Calculated properties

When InTaO2 (space group R-3m, #166) is calculated with DFT-PBEsol, the a is 2.995 Å, the lattice constant c is 23.34 Å, the calculated density is 9.006 g/cm3, the average nearest-neighbor distance is 2.323 Å, the min. In–1NN distance is 2.995 Å and the maximum first-shell bond length around indium is 3.207 Å. We ran DFT-PBEsol on Ta3Ni3GeSi2 (space group P-62m) (at 12 GPa) and found that its a is 6.065 Å, its lattice constant c is 3.641 Å, its calculated density is 12.14 g/cm3, its average nearest-neighbor distance is 2.398 Å and its average Ta-site bond length (15 nearest neighbors) is 2.819 Å.